We ran HSE on As<sub>2</sub>Cs<sub>2</sub>CuKRb<sub>2</sub> (#166) and found that its mass density is 3.911 g/cm^3, its mean nearest-neighbor separation is 3.130 Å, its a is 6.090 Å, its unit-cell edge length c is 27.33 Å and its mean radius of the first coordination shell around the arsenic site is 2.359 Å.

We ran GGA-PBEsol on Ga3B2N4Sb (Cm) and found that its computed band gap E<sub>g</sub> is 0.0 eV.